Crystal & Space group & Theory & V$_{zz}$(O) [×10²¹ V/m²] & η$_{Q}$(O) & O quadrupolar coupling magnitude [MHz] & Highest O NQR frequency [MHz] \\
\hline
C$_{12}$H$_{10}$N$_{2}$O & Pc, No. 7 & r²SCAN+rVV10 & -15.6 & 0.21 & 9.64 & 2.87 \\